Simulation summary

Ge$_{9}$Si$_{7}$ (Cm), neutral Ge vacancy (V$_{Ge}$) (site 4 of 9), in the silicon-rich limit, using a cell of 48 atoms
functional: PBEsol
defect formation enthalpy ΔH$_{f}$: 2.90 eV

Ni$_{2}$ZrSb (P6$_{3}$/mmc), Pd substituting for Ni (Pd$_{Ni}$), sublattice concentration 1/16
functional: r2SCAN+SOC
electronic density of states near the Fermi level (within about 0.4 eV): 0.589 states/eV per atom